Computed values

r2SCAN meta-GGA run on Lu2C2N4O (space group C2/c), on the lattice of La2C2N4O finished: calculated energy band gap = 3.55 eV
HLE17 run on monoclinic BiSb3S2Se2Te2 (space group Cm, No. 8) finished: calculated energy band gap = 0.34 eV